compound; space group; case; method; remark; highest power factor over relaxation time (300 K) [×10¹⁰ W/(m K² s)]; highest power factor over relaxation time (600 K) [×10¹⁰ W/(m K² s)]; highest power factor over relaxation time (900 K) [×10¹⁰ W/(m K² s)]
SiOF2; Pnna; hole-type charge carriers; r²SCAN with spin–orbit coupling; The holes are so heavy that they may hop rather than move in bands, which the calculation assumes; 8.9; 15; 17
Ga2BaO4; Ama2; CB electrons; r²SCAN with spin–orbit coupling; -; 2.6; 7.1; 13